1. PdSb2 (Pnnm), +1.2% uniaxial strain along [010]: optB86b-vdW electronic density of states near the Fermi level (within about 0.2 eV) 0.402 states/eV per atom, total energy per atom referenced to zero strain 1.392 meV atom⁻¹, applied uniaxial stress (σ > 0 for tension) 1.494 GPa
2. In2Ga2SeS2Te (Cm): SevenNet-0+D3(BJ) (machine-learned potential) bulk modulus B0 28 GPa
3. chalcopyrite ZnGeP2 (I-42d), -1.5% biaxial strain in the (001) plane, other dimensions held: HSE calculated smallest direct gap 2.111 eV; vs lab value: unstrained ZnGeP2 (I-42d): smallest direct gap 2.34 eV (300 K, reflectance spectra)
4. Cd4HgS4Te (Imm2), under biaxial strain of +2% in the (001) plane: Stillinger-Weber (force field) total energy per atom referenced to zero strain 5.821 meV atom⁻¹, mean in-plane normal stress in the tension-positive convention 1.708 GPa
5. Ba2HfSe4 (I4/mmm): GGA-PBEsol mean atomic volume 30.1 Å³ per atom
6. Ga2SbBi (I-42d), on the lattice of Al2SbBi: GGA-PBEsol lowest q = 0 optical phonon frequency ν_opt (minus sign if imaginary) 39.07 1/cm
7. MgSn (P-6m2): r²SCAN electronic density of states near the Fermi level (within about 0.2 eV) 0.442 states/eV per atom, direction-averaged Drude plasma frequency 9.413 eV, in-plane Drude plasma frequency 9.996 eV, intraband plasma frequency ωp (E ∥ c) 8.124 eV, (ρλ)_avg over directions 7.862 10⁻¹⁶ Ω m², ρλ figure of merit for basal-plane transport 7.231 10⁻¹⁶ Ω m²
8. CsPbTlCl6 (P312): HSE calculated bandgap 3.00 eV
9. BaInAlGe2 (P3m1): WC electronic density of states near the Fermi level (within about 0.2 eV) 0.150 states/eV per atom
10. hexagonal hafnium diboride: SOGGA lowest q = 0 optical phonon frequency ν_opt (minus sign if imaginary) 459.3 1/cm
11. ZrPtSSe3 (Pm), using the TiPtSSe3 cell parameters: OFR2 (remark: doubtful: the gap is so narrow that the bands may be crossed or inverted) calculated bandgap 0.13 eV
12. In3Ga3P4Sb2 (P3m1): GGA-PBEsol lowest q = 0 optical phonon frequency ν_opt (minus sign if imaginary) 25.54 1/cm
13. indium(III) arsenate (Cmcm): M05-2X calculated bandgap 7.20 eV
14. Na3CrH6 (R-3): r²SCAN net magnetization 0.30 μ_B/atom
15. Ba2Ca2BiTe2Br (I4/mmm): GGA-PBEsol elastic tensor component C33 57.43 GPa, elastic tensor component C44 11.09 GPa, ω_max(Γ) of the simulation cell 140.8 1/cm, VRH Poisson's ratio 0.250, polycrystalline longitudinal sound velocity 3.244 km s⁻¹, shear sound speed (polycrystalline) 1.872 km s⁻¹
16. AuCu (Pm-3m): HSE (remark: without LO-TO splitting) highest-frequency Γ mode without LO–TO splitting 174 1/cm
17. Cs2Ba2AsSb (P4mm), under an applied pressure of 0.5 GPa: r²SCAN+D4 lowest q = 0 optical phonon frequency ν_opt (minus sign if imaginary) 23.47 1/cm, average high-frequency dielectric constant 5.997, polarization-averaged long-wavelength refractive index 2.449
18. Y2PtAu (Fm-3m): mBEEF calculated bandgap 0.00 eV
19. lead(IV) chloride (I-42m), under an applied pressure of 1.5 GPa: HSE06+D3 a 5.214 Å, lattice parameter c 10.68 Å, crystallographic density Dx 3.992 g cm⁻³, average distance from each atom to its closest neighbor 2.371 Å, shortest Cl–neighbor distance in the first coordination shell 2.371 Å, longest Cl–X distance (X = first-shell neighbor) 2.371 Å
20. HfTiZnIn (P4mm), under biaxial strain of +2.4% in the (001) plane: GGA-PBEsol mean atomic volume 18.0 Å³ per atom
21. Na3In3SeS5 (P31m), under an applied pressure of 2 GPa: HSE calculated smallest direct gap 3.029 eV
22. Ga2SiTe (I-42d), +2% [001] uniaxial strain: r²SCAN lowest q = 0 optical phonon frequency ν_opt (minus sign if imaginary) 65.69 1/cm
23. SrGeTa2O8 (C2/m): r²SCAN average distance from the Ta site to its 4 nearest neighbors 1.852 Å
24. Cd4HgTe5 (R3m): GGA-PBEsol (remark: without LO-TO splitting) highest-frequency Γ mode without LO–TO splitting 157 1/cm